compound & symmetry & system & functional & remark & net moment [μB per atom] & experimental value \\
\hline
monoclinic SbSe₄V & #10 & atomically thin sheet, 1 ML & GGA-PBE & - & 0.17 & - \\
As₂CaCo₂ & - & (101) surface slab, about 11 Å thick, orientation given in the ordered crystal's axes, with phosphorus in place of the outermost arsenic & GGA-PBEsol & - & 0.05 & - \\
CoPd & - & (001) surface slab, approx. thickness: 9 Å, orientation: {311} (parent cubic basis), substitution: Rh for outermost Pd & GGA-PBE & - & 1.29 & - \\
vanadium dioxide(B) & #12 & (001) surface plane, 18.5-Å-thick slab & GGA-PBE & - & 0.33 & - \\
full-Heusler Co₂CrSi (110) surface & - & 3.9-Å-thick slab & optB88-vdW & - & 0.61 & - \\
hexagonal Mn₃Sn (0001) surface & #194 & 8.6-Å-thick slab & GGA-PBE & - & 1.76 & - \\
Br₂GaNiS₂ & - & atomically thin sheet & r²SCAN & - & 0.04 & - \\
orthorhombic HfMnNb₂P₂ & #31 & - & GGA-PBEsol & - & 0.31 & - \\
L12 Ni3Fe & Pm-3m & (111) surface, 8.1 Å film & GGA-PBEsol & - & 1.21 & - \\
FeCo & Cmmm & (010) surface, 4.0 Å film & GGA-PBE & - & 2.33 & - \\
Li2ReCl6 & R-3 & sheet, 2 layers & HSE06@PBE & - & 0.33 & - \\
O3-type NaCrS2 & R-3m & (11-20) surface, 3.5 Å film & BLYP & - & 0.75 & - \\
hübnerite (manganese tungstate) & - & (001) surface plane, 5.0-Å-thick slab & PW91 & - & 0.83 & - \\
monoclinic Co₃Cu & #12 & - & GGA-PBE & - & 1.17 & - \\
cubic MoNiSi (110) surface & #216 & 7.8-Å-thick slab & BLYP & - & 0.14 & - \\
Heusler MnNi2Sb & Fm-3m & (110) surface, 8.4 Å film & LDA & - & 1.05 & - \\
cubic Co (cobalt) & #225 & - & GGA-PBE & - & 1.61 & saturation moment per atom 1.75 μB (fcc, 0 K) \\
rhombohedral IrNi₃ & #166 & - & optB88-vdW & - & 0.56 & - \\
monoclinic IrMo₂O₈Ti & #10 & - & TPSS & - & 0.25 & - \\
orthorhombic NbO₈Ta₂Ti (010) surface & #44 & 3.4-Å-thick slab & r²SCAN & doubtful & 0.05 & - \\
CoPt & - & (112̄0) surface slab, approx. thickness: 8 Å, orientation: {110} (parent cubic basis), substitution: Fe for outermost Co & optB88-vdW & - & 1.29 & - \\
CoFeNi & - & (100) surface slab, ~12 Å slab cut parallel to the {0001} planes of the hexagonal parent structure & LDA & - & 1.20 & - \\
IrNi2Cu & Pmmm & - & WC & - & 0.12 & - \\
heideite (FeS₄Ti₂) & - & (001) surface plane, 10.5-Å-thick slab & GGA-PBE & - & 0.39 & - \\